We ran DFT (r2SCAN) on an O atom (neighbours Zn at 1.86 Å (which has 4 O), Zn at 1.89 Å (3 O), Zn at 1.90 Å (4 O); 2.72 Å from the defect) at an O vacancy holding one H (charge 0; as H on metal; the missing O was bonded to 4 Zn; nearest metals Zn at 2.0 Å, Zn at 2.0 Å, Zn at 2.0 Å, Zn at 2.2 Å and Zn at 3.2 Å) in amorphous In-Ga-Zn oxide (In:Ga:Zn = 1:3:6) (remark: a learned potential made the glass; it may ionize in a larger cell; this form is never the stable one in HSE06) and found that its s-channel spin population in the atom's projector augmented-wave sphere is 0.004 electrons and its p spin population ρp inside the atom's PAW sphere is 0.045 electrons.

When gaseous BBr3(PMe3)⁺ (doublet, cation of: tribromo(trimethylphosphine)boron) is calculated with ωB97X-D3(BJ), the zero-point energy is 3.330 eV.

When the band of the symmetric C-H stretch of CH2 bonded to two C (mixed with the symmetric C-H stretch of CH3 bonded to C; one mode per cell) at the reacting site after the step N-H* + Si(nPr)Cl3 → N-Si(nPr)Cl2* + HCl on NH2/NH-terminated β-Si3N4(0001) (6.0 NH2 nm⁻², 6.0 NH nm⁻²) (1.5 nm² surface cell) is calculated with rev-vdW-DF2 (remark: not checked against measurements; the product may have lower forms), the IR band intensity per simulation cell (electric field along the surface normal) is 0.2 km/mol.

We ran hybrid DFT (HSE06) on a vacancy of O in hexagonal La2O3 (P-3m1) (charge -1, spin 1/2, on the O site with 6 La at a mean 2.73 Å, about C3v symmetry, nucleus: La with 6 O at 2.37 to 2.85 Å, 3.72 Å from the atom with the most spin, mean of 3 alike) (remark: this charge is never the stable one; the defect's images may have set the spin's place) and found that its spin-up minus spin-down electron count in the atom's Voronoi cell is 0.079 electrons, its net s-electron spin within the atom's projector augmented-wave sphere is 0.001 electrons, its p contribution to the site's PAW-sphere spin magnetisation is 0.003 electrons, its Nd↑ − Nd↓ in the atom's PAW sphere is 0.028 electrons and its f component of the site's PAW-sphere spin magnetisation is 0.008 electrons.

We ran PBE0-D3(BJ)//ωB97X-D3(BJ) on the reactant complex of the gas-phase ligand exchange MoO2Cl2 + AlH(CH3)2 → MoH(O)2Cl + Al(CH3)2Cl (singlet) (remark: not checked against measurements) and found that its enthalpy at 298 K with respect to the infinitely separated reactants is -83.9 kJ/mol.

When the reaction Hf(NMe2)4 → HfC8H24N4(H)* (in which the surface's O-H bond parts, with what it took from the surface in brackets; Hf(NMe2)4 = tetrakis(dimethylamido)hafnium) at a full inhibitor layer of trimethoxy(propyl)silane (bound by Si(nPr)(OMe)3 + H* → SiC5H13O2* + CH4O; 2.5 per nm²), less one molecule per cell, on a-HfO2 with a surface OH coverage of 6.7 per nm² (surface cell area 1.19 nm²) is calculated with optB88-vdW//r²SCAN+rVV10 (remark: not checked against measurements; one patch of a glass that a learned potential made), the TS energy relative to separated reactants is -0.67 eV, the Ea from the adsorbed state is 0.53 eV, the shift of the transition-state energy by the inhibitor, inhibited less uninhibited surface, each at its best site is 1.61 eV and the ΔE_rxn (separated reactants → adsorbed products) is -1.16 eV.

We ran DFT (r2SCAN) on the Zr_i defect in 4H-silicon carbide (in the lowest-energy configuration along its migration path) (remark: not checked against measurements) and found that its relaxation volume (charge state +4, electron reservoir at the VBM) is 22.3 Å3 and its charge-state +4 relaxation volume, Fermi level pinned to the conduction band edge is 23.7 Å3.

We ran rev-vdW-DF2 on CH3N(CH3)CH(O)CHN(CH3)CH3 adsorbed on Co(0001) (remark: this method missed its lab check) and found that its formation energy referenced to gas-phase CH4, NH3, H2O and H2 is 5.32 eV.

We ran PBEsol + Boltzmann transport with a constant mean free path on YPtSn (Pnma) (structure optimized with r2SCAN, axes chosen so that c > a > b) (remark: not checked against measurements) and found that its orbital MR (B ⊥ I, Bλ = 100 T nm, three-axis average) is 2.4 %, its orbital MR (B ⊥ I, Bλ = 1000 T nm, three-axis average) is 53 %, its orbital LMR at B × MFP = 100 T nm (mean of three axes) is 1.4 % and its orbital LMR at B × MFP = 1000 T nm (mean of three axes) is 26 %.

We ran B3LYP-D4/C-PCM on the first transition state in the aqueous cleavage of the Si-Si bond of SiH2(OH)-Si(SiH3)(GeH3)2 (a cluster model of SiGe) by OH⁻ (3 further explicit waters, etchant at 1 mol/L, direct path with no adduct; at this point: Si-O forms, Si-Si breaks and H transfer) and found that its Si–Si_LG distance (LG: leaving group) is 2.423 Å, its modulus of the imaginary frequency ωi is 259 cm⁻¹, its forming Si–O bond distance is 2.210 Å and its attack angle relative to the bond to the leaving group is 174 degrees.

We ran optB88-vdW//rev-vdW-DF2 on *CH3C(CH)NCHCHNC(CH2)CH3 → *CH3C(CH)NCHCHNC(CH)CH3 + *H on the Al/Ni-terminated NiAl(110) facet (remark: the same calculation in rev-vdW-DF2 missed its lab check) and found that its energy barrier for the surface reaction from the adsorbed initial state is 0.41 eV.

We ran r²SCAN on r²SCAN+rVV10 geometries on an F atom (bonded to Ti; one of 2 alike) of intact adsorbed TiF4 on Ir(111) (clean surface) (adsorption density 0.98 nm⁻²) and found that its Bader charge on F in the ground state is -0.62 e, its q_Bader(F) with the core hole (hole charge included) is 0.03 e and its gain in QTAIM electron population of the adsorbate due to the core hole (exaggerates the charge transfer) is 0.58.